Crystal  System  Method  Remark  Morse estimate of the anharmonic vibrational wave number [cm^-1]
β-Si3N4(0001) with 6.0 NH2/nm² and 6.0 NH/nm²  band of the antisymmetric N-H stretch of weakly hydrogen-bonded NH2 bonded to Hf and Si (the higher in wavenumber of 2 such; one mode per cell) at the reacting site after the step N-H* + N-HfCl3* → (N)2HfCl2* + HCl (earlier: HfCl4 binds at N-H and loses Cl as HCl), cell area 1.5 nm²  r2SCAN+rVV10  such values missed their lab check in r2SCAN+rVV10; the product may have lower forms; rough for a hydrogen-bonded group  3385
alpha-cristobalite SiO2 (101) surface carrying 4.9 × 10¹⁴ single silanols/cm²  band of the O-H stretch of weakly hydrogen-bonded OH bonded to Si (one mode per cell) at the reacting site after the step O-MoCl4* + H2S → O-MoCl3(SH)* + HCl (earlier: MoCl5 binds at O-H and loses Cl as HCl), cell area 1.6 nm²  r2SCAN+rVV10  such values missed their lab check in r2SCAN+rVV10; the product may have lower forms; rough for a hydrogen-bonded group  3486